First-principles data

r2SCAN run on Co3 In3 Ni4 [P2/m] finished: computed band gap = 0.00 eV
GAM run on ordered Sn0.2Si0.8 [I-4m2], neutral Si antisite on the Sn site, 30-atom cell, Sn-rich (remark: doubtful: it includes the strain energy of another functional's geometry) finished: formation energy = -0.71 eV
PBEsol run on Al2 Mo1 Ni9 [P4/mmm], Mn dopant on a Ni site (site 4 of 4), 11.1% Mn finished: lattice constant a = 3.561 Å, lattice constant c = 10.59 Å, mean distance from the doped site to its 12 nearest neighbours = 2.526 Å, change in volume per atom = 1.011 %
r2SCAN run on B1 Ga3 N3 P1 [P3m1], neutral H interstitial, 32-atom cell finished: largest shift of a host atom = 0.479 Å
r²SCAN+rVV10 run on thiospinel Sc2MnS4, neutral Li interstitial, 28-atom cell, from the pure elements (remark: not the ground state) finished: formation energy = -0.53 eV
SCAN+rVV10 run on Mo1 S3 Se1 W1 [P-3m1], I dopant on a Se site, 1 in 6 (remark: doubtful: it includes the strain energy of another functional's geometry) finished: substitution energy = 1.81 eV
HSE06 run on Mo1 Ti4(100) [I4/m], 10.7 Å film finished: computed band gap = 0.00 eV
r2SCAN run on Ag4 S1 Sr2 Te3 [Amm2] finished: electron effective mass = 0.15 m_e